Computed values

V_O with added N near the a-La2O3/a-SiO2 interface, 1.8 Å into the amorphous La2O3 from interface 1; HISS (remark: one site in one model; includes a wider rearrangement of the stack; the same calculation in HSE06 missed its lab check); thermodynamic transition level ε(+1/-1) relative to the valence band maximum of amorphous La2O3 3.08 eV
V_O near the a-La2O3/a-HfO2 interface, 4.9 Å into the amorphous La2O3 from interface 1, at a site bonded to 4 La; TASK (remark: one site in one model; not converged with the cell's size; the same calculation in HSE06 missed its lab check); thermodynamic transition level ε(+1/0) relative to the valence band maximum of amorphous La2O3 3.68 eV